First-principles data

Calculations on Pd substituting for Ni in Ni3Si (space group Pm-3m) (1 in 24) with HSE06 yield a density of electronic states g(E) within roughly 0.4 eV on either side of the Fermi level of 0.402 states/eV per atom.
With r2SCAN, we obtain for ZrRh3Ge2 (space group P6_3/mmc, hexagonal) a volume per atom of 15.3 A^3/atom.
Calculations on Se substituting for Ge in hexagonal GeSb4Te7 (space group P-3m1) (1 in 4) with LDA (remark: doubtful) yield a total spin magnetic moment of the cell of 0.096 Bohr magnetons and a max. atomic spin moment ms of 0.037 Bohr magnetons.
With r2SCAN, we obtain for Ba on the Rb site (Ba_Rb) (10-fold site) in Rb4SSe (space group R-3m, rhombohedral) (substitution level 1/16) (remark: doubtful: the moment doesn't fit the electron count, so bands are partly filled on this k-mesh) a total spin magnetic moment of the cell of 0.750 Bohr magnetons and a max. atomic spin moment ms of 0.049 Bohr magnetons.
With mBEEF, we obtain for La on the Sc site (La_Sc) in LuScO3 (space group P6_3/mmc, hexagonal) (substitution level 1/6) (remark: doubtful: the cell isn't fully relaxed) an energy of substitution of 1.16 eV.
Calculations on TaPt4Zn3 (space group P4/mmm) with PET-MAD-S 1.6 (machine-learned potential) yield a formation enthalpy of -0.66 eV atom⁻¹.
With r2SCAN, we obtain for Na2LiLu3Rh3Sb3 (space group Imm2, orthorhombic) a K0 of 100 GPa.
Calculations on a neutral Ge antisite on the Si site (Ge_Si) (site 2 of 4) in SnSi2Ge3 (space group Pm, monoclinic) (24-atom supercell, referenced to the pure elements) with r2SCAN (remark: doubtful: it includes the strain energy of another functional's geometry) yield a formation energy E_f of -0.02 eV.